Compound, System, Functional, Remark, "Core-level C 1s binding-energy shift (relative to C bonded to 2 H, N and C in gaseous SiMe3(NEt2)) [eV]"
α-cristobalite SiO2(101) slab with single (Q3) silanols at a coverage of 4.9 nm⁻², "C atom (in C6H16NSi; bonded to 2 H, N and C; one of 2 alike) of the adsorbed product of the step O-H* + SiMe3(NEt2) → O-SiMe2(NEt2)* + CH4, coverage 0.61 per nm²", HSE06 ΔSCF on r2SCAN+rVV10 geometries, not checked against measurements; the product may have lower forms, 0.02